Computed values

Cd<sub>5</sub>Cu (P4/mmm, no. 123), cell parameters taken from Au<sub>5</sub>Cu; PBEsol; softest optical mode frequency at q = 0 (negative if unstable) 54.46 cm-1
ScPtCu2 (P4/mmm), at 10 GPa; PET-OMat-S (machine-learned potential); softest optical mode frequency at q = 0 (negative if unstable) 122.3 cm-1